Relaxed structures from a DFT study of Mg on Zr's site next to Nb on Zr's site in ZrO2 (P21/c)

They can include metastable forms and reference structures, such as a clean host or a free molecule. Learned potentials proposed many of the starting structures, and made any amorphous part.

A periodic cell (MgNbO96Zr46, charge -1), relaxed in HSE06:
144
Lattice="-4.2653 -10.3944 -5.2491 4.2653 -10.3944 5.2491 -11.1837 5.1972 5.2491" pbc="T T T"
Zr -3.389 -10.19 -3.758
O -4.957 -9.062 -2.74
O -4.501 -11.723 -2.482
O -4.472 -6.542 -2.509
O -7.75 -9.474 -1.853
O -2.602 -14.69 -1.835
O -2.616 -9.502 -1.843
O -2.615 -4.315 -1.835
Zr -6.054 -10.615 -1.518
Zr -6.028 -5.402 -1.529
Zr -3.82 -13.211 -1.103
Zr -8.952 -8.007 -1.101
Zr -3.803 -8.021 -1.104
O -2.199 -17.315 -0.816
O -7.262 -12.09 -0.783
O -2.11 -12.096 -0.792
O -12.386 -6.904 -0.795
O -7.242 -6.889 -0.788
O -2.096 -6.91 -0.789
O -0.232 -19.518 -0.094
O -5.381 -14.327 -0.121
O -0.234 -14.323 -0.133
O -10.516 -9.129 -0.134
O -5.377 -9.129 -0.116
O -0.232 -9.133 -0.124
O -10.524 -3.934 -0.121
O -5.367 -3.922 -0.118
O -0.23 -3.941 -0.127
O -4.93 -11.662 0.133
O -10.062 -6.46 0.124
O -4.908 -6.457 0.122
O -3.049 -13.889 0.785
O -8.191 -8.694 0.784
O -3.047 -8.699 0.79
O -13.338 -3.515 0.781
O -8.194 -3.498 0.79
O -3.04 -3.496 0.801
Zr -1.329 -18.005 1.089
Zr -6.507 -12.783 1.106
Zr -1.341 -12.777 1.096
Zr -11.647 -7.575 1.09
Zr -6.487 -7.569 1.097
Zr -1.338 -7.591 1.1
Zr -11.658 -2.379 1.093
Zr -6.488 -2.38 1.096
Zr -1.329 -2.34 1.056
Zr -4.235 -15.38 1.527
Zr 0.892 -15.368 1.521
Zr -9.403 -10.177 1.525
Zr -4.262 -10.175 1.53
Zr 0.917 -10.196 1.514
Zr -9.403 -4.976 1.529
Zr -4.235 -4.969 1.523
Zr 0.916 -4.956 1.512
Zr -4.249 0.216 1.525
O -2.529 -16.488 1.827
O -7.696 -11.29 1.84
O -2.549 -11.293 1.836
O -12.83 -6.092 1.832
O -7.693 -6.094 1.838
O -2.5 -6.087 1.839
O -7.702 -0.898 1.832
O -2.554 -0.875 1.845
O -5.81 -14.256 2.505
O -0.668 -14.255 2.488
O -10.978 -9.066 2.501
O -5.824 -9.057 2.506
O -0.675 -9.054 2.516
O -10.969 -3.861 2.503
O -5.81 -3.863 2.503
O -0.654 -3.884 2.503
O -5.817 1.337 2.472
O -5.354 -16.923 2.749
O -0.217 -11.714 2.743
O -10.508 -6.533 2.747
O -5.358 -6.532 2.741
O -5.366 -1.329 2.745
O -10.516 -11.709 2.756
O -5.371 -11.726 2.756
O -0.17 -6.618 2.818
O -10.522 -1.33 2.755
O -8.627 -14.692 3.415
O -3.48 -14.693 3.415
O -8.641 -9.49 3.41
O -3.49 -9.494 3.409
O -8.64 -4.297 3.416
O -3.482 -4.308 3.42
O -8.648 0.916 3.4
O 1.585 -9.382 3.453
Zr -6.935 -15.81 3.723
Zr -12.091 -10.609 3.712
Zr -6.947 -10.621 3.74
Zr -1.789 -10.616 3.709
Zr -12.094 -5.417 3.711
Zr -6.931 -5.421 3.725
Zr -1.77 -5.424 3.735
Zr -12.084 -0.216 3.727
Zr -6.957 -0.211 3.715
Zr -9.884 -13.256 4.149
Nb 0.494 -8.068 4.123
Zr -9.889 2.441 4.135
Zr -4.693 -13.214 4.152
Zr 0.53 -13.17 4.163
Zr -9.837 -8.013 4.152
Zr -4.705 -8.017 4.157
Zr -9.842 -2.816 4.155
Zr -4.694 -2.826 4.159
O -8.159 -12.09 4.467
O -2.99 -12.094 4.459
O 2.172 -12.088 4.484
O -8.138 -6.894 4.461
O -2.989 -6.894 4.459
O -8.142 -1.694 4.458
O -6.259 -9.134 5.133
O -1.047 -9.082 5.057
O -6.272 -3.934 5.123
O -11.016 -11.654 5.355
O -5.813 -11.664 5.377
O -0.675 -11.628 5.372
O -10.966 -6.459 5.365
O -5.811 -6.46 5.359
O -0.649 -6.461 5.374
O -10.96 -1.265 5.394
O -5.809 -1.265 5.373
O -10.866 3.862 5.449
O -9.096 -8.688 6.045
O -3.912 -8.705 6.022
O 1.169 -8.647 5.991
O -9.091 -3.483 6.045
O -3.939 -3.498 6.038
O -9.061 1.678 6.029
Zr -2.228 -7.551 6.344
Zr -7.399 -7.524 6.393
Zr -7.366 -2.385 6.36
Zr -5.145 -10.158 6.782
Zr -5.178 -4.991 6.807
O -8.592 -11.297 7.084
O -8.612 -6.072 7.069
O -3.416 -6.086 7.081
O -8.578 -0.899 7.093
O -6.682 -3.82 7.739
O -6.73 -9.058 7.754
O -6.212 -6.533 7.963
Mg -7.852 -5.366 8.922

A periodic cell (MgNbO96Zr46, charge -2, net moment 1 μB), relaxed in HSE06:
144
Lattice="-4.2653 -10.3944 -5.2491 4.2653 -10.3944 5.2491 -11.1837 5.1972 5.2491" pbc="T T T"
Zr -3.381 -10.196 -3.747
O -4.944 -9.069 -2.729
O -4.491 -11.715 -2.469
O -4.474 -6.544 -2.507
O -2.604 -14.689 -1.835
O -7.761 -9.492 -1.831
O -2.6 -9.499 -1.833
O -2.612 -4.325 -1.833
Zr -6.054 -10.617 -1.516
Zr -6.028 -5.406 -1.535
Zr -3.808 -13.209 -1.097
Zr -8.958 -8.011 -1.098
Zr -3.802 -8.027 -1.104
O -2.095 -17.31 -0.803
O -7.264 -12.096 -0.78
O -2.1 -12.084 -0.78
O -12.389 -6.905 -0.797
O -7.243 -6.895 -0.795
O -2.095 -6.915 -0.791
O -0.218 -19.531 -0.089
O -5.377 -14.319 -0.126
O -0.237 -14.324 -0.127
O -10.521 -9.135 -0.125
O -5.384 -9.129 -0.115
O -0.215 -9.136 -0.1
O -0.23 -3.951 -0.123
O -10.52 -3.939 -0.122
O -5.374 -3.926 -0.12
O -4.934 -11.659 0.138
O -10.065 -6.464 0.121
O -4.915 -6.459 0.116
O -3.04 -13.88 0.79
O -8.198 -8.688 0.792
O -3.059 -8.695 0.793
O -13.326 -3.525 0.782
O -8.197 -3.492 0.793
O -3.044 -3.497 0.799
Zr -1.324 -18.01 1.079
Zr -6.509 -12.784 1.104
Zr -1.314 -12.744 1.104
Zr -11.653 -7.578 1.094
Zr -6.488 -7.572 1.094
Zr -1.337 -7.587 1.102
Zr -11.655 -2.382 1.091
Zr -6.486 -2.376 1.094
Zr -1.33 -2.337 1.06
Zr -4.229 -15.37 1.521
Zr 0.895 -15.372 1.522
Zr -9.407 -10.177 1.53
Zr -4.259 -10.176 1.538
Zr -9.402 -4.979 1.526
Zr -4.247 -4.966 1.515
Zr 0.899 -4.965 1.516
Zr -4.252 0.225 1.527
Nb 0.927 -10.146 1.571
O -2.529 -16.485 1.824
O -7.697 -11.29 1.835
O -2.562 -11.301 1.847
O -12.822 -6.095 1.846
O -7.688 -6.086 1.822
O -2.543 -6.093 1.829
O -7.7 -0.889 1.83
O -2.555 -0.89 1.854
O -5.81 -14.258 2.502
O -0.662 -14.25 2.491
O -10.972 -9.055 2.502
O -5.83 -9.057 2.505
O -0.732 -9.062 2.507
O -10.968 -3.862 2.51
O -5.82 -3.862 2.503
O -0.662 -3.858 2.502
O -5.824 1.341 2.503
O -5.354 -16.925 2.745
O -0.211 -11.713 2.745
O -10.5 -6.527 2.747
O -5.364 -6.533 2.739
O -0.217 -6.535 2.742
O -10.515 -1.333 2.747
O -10.516 -11.712 2.754
O -5.376 -11.73 2.758
O -5.375 -1.333 2.751
O -8.627 -14.694 3.415
O -3.483 -14.695 3.417
O -8.646 -9.504 3.411
O -3.506 -9.504 3.422
O 1.559 -9.516 3.36
O -8.637 -4.304 3.409
O -3.493 -4.3 3.414
O -8.655 0.91 3.41
Zr -6.936 -15.814 3.717
Zr -12.085 -10.618 3.726
Zr -6.95 -10.623 3.739
Zr -1.775 -10.607 3.716
Zr -12.073 -5.416 3.733
Zr -6.934 -5.424 3.723
Zr -1.782 -5.412 3.716
Zr -12.079 -0.221 3.725
Zr -6.961 -0.211 3.72
Zr 0.457 -8.035 4.129
Zr -9.897 2.443 4.142
Zr -9.887 -13.26 4.155
Zr -4.689 -13.211 4.153
Zr 0.534 -13.168 4.159
Zr -9.841 -8.01 4.158
Zr -4.708 -8.017 4.158
Zr -9.846 -2.824 4.152
Zr -4.702 -2.825 4.161
O -8.117 -6.924 4.43
O -8.148 -12.102 4.463
O -2.988 -12.095 4.463
O 2.196 -12.115 4.471
O -2.988 -6.9 4.451
O -8.141 -1.709 4.457
O -6.26 -9.142 5.131
O -1.124 -9.126 5.131
O -6.275 -3.937 5.123
O -10.958 -11.657 5.369
O -5.809 -11.666 5.377
O -0.657 -11.649 5.374
O -10.928 -6.461 5.368
O -5.809 -6.458 5.359
O -0.665 -6.445 5.371
O -10.953 -1.271 5.372
O -5.815 -1.269 5.379
O -10.851 3.845 5.473
O -9.085 -8.717 6.03
O -3.935 -8.684 6.04
O 1.206 -8.689 6.035
O -9.1 -3.507 6.03
O -3.942 -3.501 6.04
O -9.06 1.677 6.032
Zr -2.228 -7.564 6.344
Zr -7.411 -7.524 6.386
Zr -7.375 -2.388 6.365
Zr -5.149 -10.157 6.783
Zr -5.183 -4.996 6.809
O -8.65 -6.11 7.003
O -8.584 -11.305 7.086
O -3.422 -6.086 7.081
O -8.586 -0.907 7.089
O -6.686 -3.821 7.738
O -6.731 -9.059 7.758
O -6.232 -6.528 7.97
Mg -7.897 -5.359 8.876

A periodic cell (MgNbO96Zr46, charge -3, net moment 2 μB), relaxed in HSE06:
144
Lattice="-4.2653 -10.3944 -5.2491 4.2653 -10.3944 5.2491 -11.1837 5.1972 5.2491" pbc="T T T"
Zr -3.384 -10.193 -3.747
O -4.949 -9.071 -2.729
O -4.497 -11.713 -2.471
O -4.476 -6.55 -2.505
O -2.605 -14.675 -1.837
O -7.767 -9.498 -1.824
O -2.607 -9.497 -1.836
O -2.611 -4.325 -1.834
Zr -6.056 -10.615 -1.516
Zr -6.027 -5.406 -1.535
Zr -3.816 -13.208 -1.098
Zr -8.958 -8.01 -1.095
Zr -3.799 -8.028 -1.098
O -2.099 -17.279 -0.782
O -7.263 -12.1 -0.785
O -2.134 -12.066 -0.776
O -12.385 -6.901 -0.799
O -7.243 -6.9 -0.796
O -2.105 -6.905 -0.786
O -0.215 -19.526 -0.085
O -5.383 -14.315 -0.127
O -0.243 -14.339 -0.127
O -10.524 -9.131 -0.121
O -5.39 -9.128 -0.116
O -0.273 -9.116 -0.12
O -10.517 -3.94 -0.122
O -5.373 -3.926 -0.122
O -0.232 -3.949 -0.122
O -4.942 -11.655 0.14
O -10.061 -6.462 0.114
O -4.919 -6.456 0.118
O -3.045 -13.885 0.788
O -8.202 -8.686 0.797
O -3.072 -8.69 0.801
O -13.32 -3.529 0.784
O -8.196 -3.49 0.795
O -3.044 -3.498 0.802
Zr -1.325 -18.006 1.081
Zr -6.51 -12.785 1.103
Zr -1.319 -12.743 1.097
Zr -11.652 -7.575 1.091
Zr -6.489 -7.574 1.095
Zr -1.317 -7.602 1.109
Zr -11.648 -2.385 1.1
Zr -6.485 -2.374 1.094
Zr -1.332 -2.334 1.057
Zr -4.231 -15.371 1.52
Zr 0.895 -15.373 1.52
Zr -9.413 -10.183 1.534
Zr -4.26 -10.176 1.541
Zr -9.401 -4.98 1.525
Zr -4.241 -4.97 1.518
Zr 0.9 -4.962 1.517
Zr -4.254 0.229 1.526
Nb 0.861 -10.168 1.572
O -2.533 -16.485 1.833
O -7.697 -11.289 1.831
O -12.826 -6.097 1.847
O -7.682 -6.084 1.816
O -2.54 -6.094 1.832
O -7.692 -0.878 1.821
O -2.576 -11.304 1.851
O -2.556 -0.886 1.852
O -5.808 -14.259 2.5
O -0.668 -14.27 2.485
O -5.838 -9.057 2.503
O -10.97 -9.045 2.503
O -10.963 -3.869 2.507
O -5.817 -3.862 2.501
O -0.667 -3.855 2.501
O -5.824 1.347 2.51
O -0.815 -9.045 2.552
O -5.352 -16.925 2.746
O -10.492 -6.524 2.727
O -5.362 -6.536 2.74
O -0.202 -6.523 2.737
O -5.373 -1.332 2.748
O -0.24 -11.752 2.751
O -10.513 -11.706 2.763
O -5.382 -11.735 2.76
O -10.512 -1.335 2.751
O -8.62 -14.69 3.415
O -3.486 -14.698 3.421
O -8.649 -9.516 3.414
O -3.53 -9.524 3.44
O 1.588 -9.456 3.385
O -8.627 -4.309 3.401
O -3.494 -4.305 3.418
O -8.653 0.915 3.41
Zr -6.934 -15.813 3.714
Zr -12.087 -10.617 3.728
Zr -6.952 -10.624 3.741
Zr -1.773 -10.604 3.717
Zr -12.072 -5.419 3.733
Zr -6.933 -5.428 3.726
Zr -1.779 -5.419 3.713
Zr -12.076 -0.229 3.728
Zr -6.956 -0.207 3.72
Zr 0.468 -8.048 4.12
Zr -9.897 2.444 4.141
Zr -9.886 -13.257 4.155
Zr -4.688 -13.209 4.155
Zr 0.529 -13.173 4.155
Zr -9.85 -8.005 4.154
Zr -4.712 -8.022 4.163
Zr -9.831 -2.844 4.182
Zr -4.705 -2.823 4.161
O -8.112 -6.935 4.417
O -2.988 -6.908 4.448
O -8.132 -1.693 4.435
O -8.143 -12.107 4.466
O -2.99 -12.103 4.466
O 2.189 -12.112 4.472
O -6.255 -9.155 5.129
O -6.266 -3.939 5.118
O -1.126 -9.131 5.152
O -10.962 -6.512 5.309
O -10.947 -11.664 5.375
O -5.807 -11.672 5.382
O -0.657 -11.65 5.377
O -5.807 -6.458 5.359
O -0.676 -6.434 5.375
O -10.951 -1.265 5.372
O -5.806 -1.263 5.372
O -10.851 3.846 5.476
O -9.094 -8.714 6.029
O -3.94 -8.676 6.048
O -3.941 -3.498 6.04
O -9.073 -3.446 6.014
O -9.061 1.687 6.03
O 1.203 -8.679 6.052
Zr -2.226 -7.564 6.342
Zr -7.421 -7.509 6.393
Zr -7.399 -2.396 6.355
Zr -5.153 -10.157 6.788
Zr -5.185 -4.995 6.81
O -8.611 -6.103 7.006
O -8.581 -11.309 7.088
O -3.415 -6.079 7.077
O -8.572 -0.874 7.085
O -6.674 -3.817 7.739
O -6.733 -9.057 7.763
O -6.205 -6.526 7.976
Mg -7.915 -5.343 8.852

A periodic cell (MgNbO96Zr46, charge -1), relaxed in DD-r2SCAN (20.6% exact exchange):
144
Lattice="-4.2734 -10.3983 -5.2344 4.2734 -10.3983 5.2344 -11.1317 5.1992 5.2344" pbc="T T T"
Zr -3.395 -10.199 -3.747
O -4.959 -9.063 -2.724
O -4.489 -11.729 -2.481
O -4.461 -6.546 -2.508
O -2.619 -14.721 -1.808
O -7.75 -9.501 -1.828
O -2.632 -9.529 -1.815
O -2.631 -4.341 -1.808
Zr -6.04 -10.615 -1.512
Zr -6.014 -5.4 -1.524
Zr -3.813 -13.211 -1.099
Zr -8.931 -8.006 -1.097
Zr -3.797 -8.019 -1.101
O -2.182 -17.342 -0.83
O -7.227 -12.118 -0.799
O -2.089 -12.125 -0.809
O -12.337 -6.93 -0.812
O -7.207 -6.914 -0.804
O -2.075 -6.937 -0.807
O -0.239 -19.53 -0.089
O -5.371 -14.337 -0.113
O -0.24 -14.332 -0.126
O -10.493 -9.136 -0.126
O -5.369 -9.135 -0.108
O -0.238 -9.139 -0.116
O -10.501 -3.938 -0.114
O -5.358 -3.927 -0.111
O -0.236 -3.945 -0.119
O -4.907 -11.665 0.128
O -10.025 -6.461 0.117
O -4.885 -6.458 0.116
O -3.053 -13.87 0.804
O -8.18 -8.675 0.803
O -3.051 -8.678 0.81
O -13.315 -3.492 0.801
O -8.183 -3.478 0.807
O -3.044 -3.471 0.817
Zr -1.319 -18.018 1.086
Zr -6.482 -12.794 1.104
Zr -1.33 -12.786 1.094
Zr -11.608 -7.584 1.088
Zr -6.463 -7.577 1.095
Zr -1.327 -7.599 1.097
Zr -11.619 -2.385 1.09
Zr -6.462 -2.388 1.093
Zr -1.317 -2.344 1.053
Zr -4.216 -15.392 1.522
Zr 0.894 -15.38 1.518
Zr -9.371 -10.187 1.521
Zr -4.245 -10.185 1.527
Zr 0.923 -10.203 1.513
Zr -9.371 -4.984 1.525
Zr -4.216 -4.975 1.518
Zr 0.916 -4.966 1.51
Zr -4.231 0.211 1.522
O -2.497 -16.473 1.803
O -7.65 -11.272 1.816
O -2.516 -11.273 1.811
O -12.77 -6.072 1.807
O -7.647 -6.074 1.814
O -2.468 -6.066 1.813
O -7.654 -0.877 1.807
O -2.523 -0.854 1.823
O -5.789 -14.261 2.504
O -0.662 -14.258 2.488
O -10.944 -9.068 2.502
O -5.804 -9.059 2.506
O -0.668 -9.052 2.519
O -10.935 -3.861 2.503
O -5.79 -3.864 2.502
O -0.649 -3.881 2.501
O -5.797 1.338 2.472
O -5.32 -16.932 2.734
O -10.469 -11.718 2.743
O -5.336 -11.734 2.743
O -0.197 -11.719 2.731
O -10.46 -6.539 2.733
O -5.323 -6.536 2.728
O -10.473 -1.333 2.741
O -5.332 -1.333 2.732
O -0.148 -6.622 2.801
O -8.604 -14.72 3.426
O -3.472 -14.722 3.424
O -8.62 -9.517 3.422
O -3.482 -9.521 3.42
O -8.618 -4.322 3.426
O -3.473 -4.332 3.429
O -8.625 0.893 3.411
O 1.584 -9.406 3.461
Zr -6.899 -15.813 3.712
Zr -12.04 -10.609 3.703
Zr -6.911 -10.621 3.73
Zr -1.768 -10.616 3.701
Zr -12.043 -5.414 3.702
Zr -6.895 -5.418 3.715
Zr -1.748 -5.421 3.723
Zr -12.033 -0.211 3.718
Zr -6.919 -0.207 3.705
Zr -9.843 -13.258 4.138
Zr -4.665 -13.215 4.141
Nb 0.508 -8.068 4.112
Zr -9.794 -8.011 4.142
Zr -4.677 -8.015 4.147
Zr -9.799 -2.812 4.143
Zr -4.665 -2.823 4.148
Zr -9.843 2.445 4.124
Zr 0.545 -13.169 4.15
O -8.101 -12.118 4.435
O -2.946 -12.123 4.426
O 2.202 -12.109 4.45
O -8.08 -6.922 4.43
O -2.946 -6.92 4.426
O -8.084 -1.719 4.426
O -6.229 -9.138 5.127
O -1.032 -9.088 5.053
O -6.241 -3.939 5.116
O -10.957 -11.659 5.335
O -10.905 -6.46 5.345
O -5.765 -6.461 5.339
O -0.614 -6.466 5.35
O -5.767 -11.666 5.356
O -0.643 -11.632 5.351
O -10.9 -1.264 5.372
O -5.763 -1.265 5.353
O -10.807 3.867 5.427
O -9.064 -8.668 6.05
O -3.893 -8.686 6.025
O 1.175 -8.631 5.992
O -9.058 -3.462 6.046
O -3.92 -3.479 6.042
O -9.027 1.698 6.034
Zr -2.194 -7.561 6.325
Zr -7.32 -2.393 6.344
Zr -7.35 -7.534 6.376
Zr -5.105 -10.169 6.763
Zr -5.139 -4.999 6.79
O -8.522 -11.278 7.045
O -8.54 -6.05 7.03
O -3.363 -6.068 7.042
O -8.51 -0.879 7.055
O -6.686 -9.061 7.74
O -6.642 -3.823 7.726
O -6.158 -6.539 7.939
Mg -7.793 -5.362 8.895

A periodic cell (MgNbO96Zr46, charge -2, net moment 1 μB), relaxed in DD-r2SCAN (20.6% exact exchange):
144
Lattice="-4.2734 -10.3983 -5.2344 4.2734 -10.3983 5.2344 -11.1317 5.1992 5.2344" pbc="T T T"
Zr -3.387 -10.206 -3.737
O -4.946 -9.072 -2.715
O -4.479 -11.722 -2.468
O -4.462 -6.55 -2.505
O -2.62 -14.72 -1.808
O -7.762 -9.52 -1.805
O -2.615 -9.528 -1.806
O -2.628 -4.351 -1.806
Zr -6.04 -10.618 -1.51
Zr -6.014 -5.404 -1.53
Zr -3.802 -13.21 -1.093
Zr -8.936 -8.01 -1.094
Zr -3.796 -8.026 -1.1
O -2.075 -17.343 -0.821
O -7.228 -12.125 -0.796
O -2.078 -12.115 -0.798
O -12.338 -6.932 -0.813
O -7.208 -6.922 -0.812
O -2.073 -6.943 -0.809
O -0.225 -19.544 -0.085
O -5.368 -14.329 -0.118
O -0.242 -14.333 -0.119
O -10.497 -9.142 -0.117
O -5.375 -9.136 -0.107
O -0.219 -9.143 -0.092
O -0.234 -3.955 -0.115
O -10.497 -3.943 -0.114
O -5.365 -3.931 -0.114
O -4.91 -11.663 0.132
O -10.027 -6.465 0.116
O -4.892 -6.46 0.11
O -3.044 -13.865 0.808
O -8.186 -8.669 0.811
O -3.062 -8.675 0.813
O -13.303 -3.502 0.803
O -8.186 -3.472 0.81
O -3.047 -3.473 0.816
Zr -1.314 -18.025 1.077
Zr -6.483 -12.795 1.103
Zr -1.304 -12.757 1.102
Zr -11.613 -7.586 1.092
Zr -6.463 -7.581 1.092
Zr -1.326 -7.595 1.1
Zr -11.614 -2.389 1.089
Zr -6.46 -2.384 1.091
Zr -1.319 -2.342 1.057
Zr -4.211 -15.383 1.517
Zr 0.898 -15.384 1.518
Zr -9.375 -10.187 1.527
Zr -4.242 -10.186 1.534
Zr -9.37 -4.987 1.522
Zr -4.228 -4.973 1.51
Zr 0.902 -4.973 1.513
Zr -4.235 0.218 1.524
Nb 0.932 -10.154 1.572
O -2.497 -16.471 1.8
O -7.65 -11.271 1.811
O -2.53 -11.283 1.822
O -12.761 -6.075 1.821
O -7.641 -6.066 1.798
O -2.509 -6.071 1.804
O -7.652 -0.868 1.805
O -2.524 -0.87 1.832
O -5.789 -14.263 2.502
O -0.656 -14.255 2.491
O -10.937 -9.058 2.503
O -5.81 -9.06 2.505
O -0.73 -9.059 2.511
O -10.934 -3.862 2.51
O -5.8 -3.862 2.502
O -0.656 -3.857 2.501
O -5.804 1.343 2.504
O -5.32 -16.934 2.732
O -10.467 -11.721 2.741
O -5.342 -11.738 2.744
O -0.192 -11.721 2.732
O -10.451 -6.533 2.735
O -5.329 -6.538 2.726
O -0.196 -6.539 2.729
O -10.466 -1.337 2.734
O -5.34 -1.336 2.738
O -8.603 -14.722 3.426
O -3.475 -14.726 3.427
O -8.625 -9.532 3.423
O -3.499 -9.532 3.434
O 1.552 -9.546 3.367
O -8.614 -4.33 3.418
O -3.484 -4.325 3.423
O -8.631 0.886 3.42
Zr -6.899 -15.817 3.707
Zr -12.033 -10.619 3.717
Zr -6.913 -10.623 3.73
Zr -1.753 -10.608 3.707
Zr -12.022 -5.413 3.725
Zr -6.897 -5.422 3.714
Zr -1.759 -5.41 3.706
Zr -12.028 -0.217 3.715
Zr -6.923 -0.208 3.711
Zr -9.845 -13.262 4.143
Zr -4.66 -13.212 4.142
Zr 0.549 -13.168 4.146
Zr -9.796 -8.008 4.147
Zr -4.679 -8.016 4.147
Zr 0.471 -8.034 4.119
Zr -9.8 -2.821 4.141
Zr -4.672 -2.822 4.149
Zr -9.85 2.445 4.13
O -8.091 -12.13 4.431
O -2.944 -12.125 4.431
O 2.227 -12.137 4.437
O -8.059 -6.951 4.399
O -2.944 -6.926 4.419
O -8.082 -1.732 4.424
O -6.229 -9.148 5.124
O -1.108 -9.133 5.125
O -6.241 -3.942 5.115
O -10.899 -11.661 5.349
O -5.763 -6.459 5.339
O -0.633 -6.449 5.349
O -5.763 -11.669 5.356
O -0.626 -11.653 5.353
O -10.87 -6.458 5.352
O -10.892 -1.27 5.351
O -5.769 -1.269 5.358
O -10.792 3.85 5.449
O -9.052 -8.696 6.035
O -3.916 -8.666 6.042
O 1.21 -8.673 6.037
O -9.058 -3.489 6.027
O -3.922 -3.481 6.043
O -9.024 1.698 6.036
Zr -2.195 -7.573 6.327
Zr -7.327 -2.396 6.347
Zr -7.36 -7.533 6.369
Zr -5.108 -10.168 6.764
Zr -5.143 -5.003 6.792
O -8.513 -11.285 7.047
O -8.569 -6.085 6.964
O -3.368 -6.067 7.043
O -8.516 -0.887 7.051
O -6.686 -9.062 7.743
O -6.645 -3.825 7.725
O -6.175 -6.534 7.945
Mg -7.835 -5.359 8.849

A periodic cell (MgNbO96Zr46, charge -3, net moment 2 μB), relaxed in DD-r2SCAN (20.6% exact exchange):
144
Lattice="-4.2734 -10.3983 -5.2344 4.2734 -10.3983 5.2344 -11.1317 5.1992 5.2344" pbc="T T T"
Zr -3.39 -10.202 -3.737
O -4.952 -9.073 -2.715
O -4.486 -11.72 -2.471
O -4.464 -6.555 -2.504
O -2.621 -14.706 -1.813
O -7.768 -9.527 -1.796
O -2.622 -9.525 -1.811
O -2.625 -4.349 -1.809
Zr -6.042 -10.616 -1.511
Zr -6.013 -5.404 -1.53
Zr -3.811 -13.209 -1.096
Zr -8.937 -8.009 -1.092
Zr -3.794 -8.026 -1.095
O -2.081 -17.305 -0.797
O -7.227 -12.129 -0.801
O -2.115 -12.097 -0.795
O -12.334 -6.928 -0.816
O -7.208 -6.927 -0.813
O -2.086 -6.93 -0.804
O -0.221 -19.537 -0.081
O -5.375 -14.325 -0.12
O -0.249 -14.347 -0.12
O -10.499 -9.137 -0.114
O -5.381 -9.135 -0.109
O -0.276 -9.122 -0.116
O -0.237 -3.952 -0.115
O -10.494 -3.944 -0.116
O -5.364 -3.93 -0.116
O -4.918 -11.659 0.133
O -10.023 -6.463 0.109
O -4.896 -6.457 0.112
O -3.05 -13.871 0.805
O -8.191 -8.666 0.816
O -3.075 -8.671 0.819
O -13.296 -3.506 0.803
O -8.185 -3.468 0.812
O -3.048 -3.475 0.818
Zr -1.315 -18.019 1.078
Zr -6.485 -12.796 1.101
Zr -1.31 -12.758 1.095
Zr -11.611 -7.583 1.089
Zr -6.464 -7.582 1.093
Zr -1.31 -7.609 1.105
Zr -11.608 -2.392 1.096
Zr -6.46 -2.381 1.091
Zr -1.322 -2.338 1.053
Zr -4.214 -15.385 1.515
Zr 0.899 -15.385 1.515
Zr -9.38 -10.192 1.529
Zr -4.243 -10.185 1.537
Zr -9.368 -4.986 1.52
Zr -4.224 -4.976 1.513
Zr 0.903 -4.971 1.513
Zr -4.237 0.223 1.522
Nb 0.871 -10.177 1.57
O -2.502 -16.471 1.81
O -7.65 -11.27 1.806
O -2.546 -11.287 1.824
O -12.765 -6.077 1.822
O -7.635 -6.062 1.792
O -2.509 -6.073 1.807
O -7.645 -0.856 1.795
O -2.526 -0.866 1.83
O -5.787 -14.263 2.499
O -0.662 -14.276 2.485
O -5.818 -9.059 2.504
O -10.934 -9.047 2.503
O -0.804 -9.043 2.549
O -10.927 -3.869 2.505
O -5.797 -3.862 2.5
O -0.662 -3.854 2.499
O -5.803 1.348 2.509
O -5.318 -16.935 2.732
O -0.226 -11.763 2.739
O -10.464 -11.715 2.749
O -5.348 -11.742 2.746
O -10.444 -6.529 2.715
O -5.328 -6.541 2.727
O -0.183 -6.529 2.723
O -10.463 -1.339 2.737
O -5.338 -1.335 2.735
O -8.595 -14.718 3.425
O -3.478 -14.728 3.432
O -8.627 -9.544 3.426
O -3.52 -9.55 3.449
O 1.592 -9.477 3.397
O -8.604 -4.333 3.409
O -3.485 -4.329 3.427
O -8.629 0.891 3.419
Zr -6.897 -15.815 3.704
Zr -12.035 -10.617 3.718
Zr -6.916 -10.623 3.731
Zr -1.752 -10.605 3.707
Zr -12.021 -5.417 3.724
Zr -6.897 -5.425 3.716
Zr -1.757 -5.417 3.703
Zr -12.025 -0.223 3.718
Zr -6.918 -0.203 3.71
Zr -9.843 -13.259 4.143
Zr -4.659 -13.21 4.143
Zr 0.544 -13.173 4.142
Zr -9.804 -8.003 4.143
Zr 0.483 -8.049 4.109
Zr -4.675 -2.82 4.15
Zr -9.85 2.446 4.13
Zr -4.682 -8.02 4.15
Zr -9.787 -2.839 4.169
O -8.085 -12.135 4.433
O -2.947 -12.13 4.433
O 2.218 -12.132 4.439
O -8.054 -6.96 4.385
O -2.945 -6.933 4.416
O -8.072 -1.717 4.402
O -6.224 -9.16 5.122
O -1.109 -9.139 5.143
O -6.234 -3.943 5.111
O -10.907 -6.512 5.292
O -5.761 -6.459 5.338
O -10.888 -11.667 5.354
O -5.76 -11.675 5.361
O -0.626 -11.653 5.356
O -0.645 -6.437 5.353
O -10.893 -1.263 5.35
O -5.76 -1.262 5.352
O -10.793 3.852 5.451
O -9.059 -8.695 6.032
O -3.92 -8.658 6.05
O -3.922 -3.478 6.044
O -9.036 -3.423 6.013
O -9.025 1.707 6.033
O 1.206 -8.66 6.057
Zr -2.193 -7.573 6.324
Zr -7.349 -2.404 6.339
Zr -7.369 -7.52 6.376
Zr -5.111 -10.168 6.768
Zr -5.144 -5.002 6.793
O -8.511 -11.289 7.049
O -8.531 -6.087 6.972
O -3.362 -6.06 7.039
O -8.502 -0.854 7.046
O -6.688 -9.061 7.747
O -6.633 -3.821 7.725
O -6.146 -6.534 7.95
Mg -7.853 -5.343 8.827
